DFT results

Calculations on Pt4S7Te in R3m with HSE06 hybrid DFT yield a calculated smallest direct gap of 1.596 eV, a hole mass (harmonic mean over directions) of 1.063 m_e, a shear modulus (Hill average) of 30.23 GPa, a Young's modulus (Hill average) of 77.47 GPa, an elastic constant C11 of 100.7 GPa and an elastic constant C12 of 37.08 GPa.
With HISS, we obtain for Au3VTe4 in P-43m a calculated smallest direct gap of 1.258 eV, a hole mass (harmonic mean over directions) of 0.297 m_e, a shear modulus (Hill average) of 14.66 GPa, a Young's modulus (Hill average) of 37.68 GPa, an elastic constant C11 of 49.21 GPa and an elastic constant C12 of 19.25 GPa.
Calculations on Sr2NF in R-3m (on the lattice of Ba2NF) with HSE06 hybrid DFT yield a calculated smallest direct gap of 2.067 eV.
Calculations on Ag2AlGaS4 in I-4 with DD-RSH-CAM yield a calculated smallest direct gap of 3.316 eV.
Calculations on GeC in P42/mnm with SCAN yield a calculated smallest direct gap of 2.572 eV.
With DD-PBE0, we obtain for InAl2BN4 in P-42m (+2.4% strain applied along the [001] axis) a calculated smallest direct gap of 3.438 eV.
With HISS+SOC, we obtain for LiLuPtSn in F-43m a calculated smallest direct gap of 1.676 eV and a hole mass (harmonic mean over directions) of 0.237 m_e.
With HSE06 hybrid DFT, we obtain for NaSrInF6 in P312 (under 10 GPa) a calculated smallest direct gap of 8.136 eV.
As measured, unstrained Bi2Te2Se (R-3m) has a band gap of 0.3 eV. Calculations on tetradymite-type Bi2Te2Se in R-3m (+1.8% shear strain between [11-20] and [1-100]) with evGW0@r²SCAN yield a calculated smallest direct gap of 0.662 eV.
Calculations on ScInAlN3 in P3m1 with RS-DDH yield a calculated smallest direct gap of 3.299 eV.
With r2SCAN meta-GGA, we obtain for Cd3Se2Te in P3m1 a calculated smallest direct gap of 0.563 eV.
Calculations on Hf3PtSe8 in P-3m1 ((0001)-plane biaxial strain: -0.8%) with HSE06+D3(BJ) yield a calculated smallest direct gap of 1.514 eV, an energy relative to the unstrained cell of 1.517 meV/atom and a mean in-plane stress, positive in tension of -1.359 GPa.